{"formula": "Ca5 S1 Te4", "sg": "#71", "xc": "r2SCAN+rVV10", "average Bader charge of Ca [e]": 1.48, "average Bader charge of Te [e]": -1.47, "average Bader charge of S [e]": -1.56}
{"formula": "La6 Sb15 Zn1", "sg": "#44", "xc": "r2SCAN+rVV10", "average Bader charge of La [e]": 1.53, "average Bader charge of Zn [e]": 0.15, "average Bader charge of Sb [e]": -0.62}
{"formula": "AuVI6", "sg": "C2/m", "xc": "r2SCAN+U+rVV10", "average Bader charge of Au [e]": 0.16, "average Bader charge of V [e]": 1.40, "average Bader charge of I [e]": -0.26}
{"formula": "Sc2Au3Zn", "sg": "P-3m1", "xc": "r2SCAN", "average Bader charge of Sc [e]": 1.67, "average Bader charge of Au [e]": -1.23, "average Bader charge of Zn [e]": 0.34}